Compound & Case & Method & Remark & Result \\
\hline
rutile GeO2 (P42/mnm) with F on 2.08% of the O sites (1.5×10²¹ cm⁻³) & periodic array of neutral dopants, at the undoped r2SCAN lattice, no spin-orbit coupling & TASK on r2SCAN geometries & the same calculation in HSE06 missed its lab check & optical effective mass along c (undoped host with as many electrons in rigid bands) 0.444 m_e; optical effective mass perpendicular to c (undoped host with as many electrons in rigid bands) 0.533 m_e \\
InGaZnO$_{4}$:W (R3m) at a doping concentration of 4.9×10²⁰ cm⁻³ (4% of Ga replaced) & Ga and Zn in different layers, q = 0 dopant with periodic images, r2SCAN lattice of the undoped host, site point group 3m, no SOC & TASK on r2SCAN geometries & the same calculation in HSE06 missed its lab check; another form is close in energy, and other methods may prefer it & optical effective mass along c (undoped host with as many electrons in rigid bands) 0.376 m_e; optical effective mass perpendicular to c (undoped host with as many electrons in rigid bands) 0.366 m_e \\
InN:O (P6_3mc, N_O = 4.5×10²⁰ cm⁻³, substitutional on 1.39% of the N sublattice) & neutral dopants in a periodic supercell, undoped r2SCAN lattice parameters, without SOC & LAK on r2SCAN geometries & the same calculation in HSE06 missed its lab check & optical effective mass along c (undoped host with as many electrons in rigid bands) 0.307 m_e; optical effective mass perpendicular to c (undoped host with as many electrons in rigid bands) 0.334 m_e \\
Zn2SnO4 (P4122) with In on 6.25% of the Zn sites (1.5×10²¹ cm⁻³) & periodic array of neutral dopants, site beside 6 O, at the undoped r2SCAN lattice, site symmetry 2, no spin-orbit coupling & DFT (r2SCAN) & the same calculation in HSE06 missed its lab check; another form is close in energy, and other methods may prefer it & optical effective mass along c (undoped host with as many electrons in rigid bands) 0.465 m_e; optical effective mass perpendicular to c (undoped host with as many electrons in rigid bands) 0.474 m_e \\
anatase-phase TiO$_{2}$ (space group I41/amd) with 0.781% of the O atoms replaced by F (4.6×10²⁰ cm⁻³) & neutral dopants in a periodic supercell, undoped r2SCAN lattice parameters, without SOC & TASK on r2SCAN geometries & the same calculation in HSE06 missed its lab check & optical effective mass along c (undoped host with as many electrons in rigid bands) 5.26 m_e; optical effective mass perpendicular to c (undoped host with as many electrons in rigid bands) 0.570 m_e \\
γ-InSe in space group R3m with Cl on 3.12% of its Se sites, N(Cl) = 5.3×10²⁰ cm⁻³ & bulk layered crystal, periodic array of neutral dopants, site bound to 3 In within the top half of its layer (z axis), at the pristine r2SCAN+rVV10 lattice, spin-orbit coupling not included & r2SCAN on r2SCAN+rVV10 geometries & the same calculation in HSE06 missed its lab check & optical effective mass along c (undoped host with as many electrons in rigid bands) 0.324 m_e; optical effective mass perpendicular to c (undoped host with as many electrons in rigid bands) 0.357 m_e \\
Ge-substituted ZnO (P63mc, Zn-site dopant fraction 2.78%, dopant concentration 1.2×10²¹ cm⁻³) & non-SOC calculation, ordered array of charge-neutral dopants, undoped r2SCAN cell parameters, dopant point group 3m & TASK on r2SCAN geometries & the same calculation in HSE06 missed its lab check; another form is close in energy, and other methods may prefer it & optical effective mass along c (undoped host with as many electrons in rigid bands) 0.528 m_e; optical effective mass perpendicular to c (undoped host with as many electrons in rigid bands) 0.550 m_e \\
GaAlAs$_{2}$ in the P-4m2 structure with 12.5% Cd occupancy of the Al sublattice (1.4×10²¹ cm⁻³) & neutral dopants arranged periodically in an ordered alloy, fixed undoped r2SCAN cell, without spin-orbit interaction & HSE06 on r2SCAN geometries & this method missed its lab check & optical effective mass along c (undoped host with as many holes in rigid bands) 0.493 m_e; optical effective mass perpendicular to c (undoped host with as many holes in rigid bands) 0.495 m_e \\